r2SCAN with HSE06's shift predicts that amorphous As8Te84Se8 has a computed Tauc gap energy ET of 0.663 eV. r2SCAN gives the 197Au Mössbauer spectrum of monoclinic La₂RuAu (space group P2/m) a quadrupole splitting ΔEQ of Au of 0.40 mm/s, an electric field gradient (EFG) Vzz at gold nuclei of 3.44 ×10²¹ V/m² and an EFG asymmetry parameter η at the Au site of 0.79. r2SCAN predicts that tetragonal Y₂Pt₃GaSi₄ (space group P4̄m2) has a bulk-to-shear modulus ratio of 4.15. r2SCAN with HSE06 band edges gives the point defect Mn(Cu) in tetragonal BaCuSF (space group P4/nmm) a (0/−1) defect level below the bottom of the conduction band of 0.38 eV.